Computed values

At the MACE-MPA-0 (machine-learned potential) level, stannite-type Ag₂ZnGeS₄ shows a bulk modulus B_0 of 57 GPa.

According to HISS, LaGaTeSe (Pmc2₁) has a bulk modulus B_0 of 60 GPa.

At the HSE06 level, Ti₃RePd₂ (P4/mmm) shows a bulk modulus B_0 of 184 GPa.

At the MACE-MPA-0 (machine-learned potential) level, BaNbRhAs2 (I-4m2) shows a bulk modulus B_0 of 80 GPa.

According to PBEsol, Co₂Al₃ (P3̄m1) has a bulk modulus B_0 of 150 GPa.

At the BEEF-vdW level, CaLiYIn (F4̄3m) shows a bulk modulus B_0 of 37 GPa.

According to PBEsol, CaLaSi₂ (Amm2) has a bulk modulus B_0 of 66 GPa.

According to SevenNet-l3i5 (machine-learned potential), Zn2SnSiSbAs3 (P1) has a bulk modulus B_0 of 53 GPa.

According to PBEsol, Sc₂AlSi₂ (Immm) has a bulk modulus B_0 of 106 GPa.

At the PBEsol level, ordered Mg₀.₄Hg₀.₄Zn₀.₂S (R3m) shows a bulk modulus B_0 of 61 GPa.

According to HISS, ordered HfIn₀.₅Ga₀.₅ (P4/mmm) has a bulk modulus B_0 of 115 GPa.

According to HSE06, Ag2MgSnCl6 (R3) has a bulk modulus B_0 of 36 GPa.

At the PBEsol level, Ba2Mg3In (R-3m) shows a bulk modulus B_0 of 27 GPa.

According to SevenNet-0 (machine-learned potential), WRh2 (Cmcm) has a bulk modulus B_0 of 293 GPa.

At the PBEsol level, Ti₄CoCuAl₄ (Amm2) shows a bulk modulus B_0 of 132 GPa.

At the r²SCAN level, PdSi (P4/nmm) shows a bulk modulus B_0 of 164 GPa.

According to PET-OMat-S (machine-learned potential), TiWRu2 (Cmcm) has a bulk modulus B_0 of 245 GPa.

At the HSE06 level, Ba2P (Pnnm) shows a bulk modulus B_0 of 24 GPa.

According to BEEF-vdW, Ca₂MgTe₂S (Immm) has a bulk modulus B_0 of 41 GPa.

According to PET-MAD-S 1.6 (machine-learned potential), CsPbBiF₆ (P312) has a bulk modulus B_0 of 18 GPa.

According to PET-OMat-S (machine-learned potential), CsRbHCl (R3m) has a bulk modulus B_0 of 11 GPa.

According to PET-MAD-S 1.6 (machine-learned potential), Au5In (R32) has a bulk modulus B_0 of 104 GPa.

At the HSE06 level, V₂NP (P6₃/mmc) shows a bulk modulus B_0 of 240 GPa.

According to PET-OMAD-S+D3(BJ) (machine-learned potential), KLi₂Bi (Pmmn) has a bulk modulus B_0 of 20 GPa.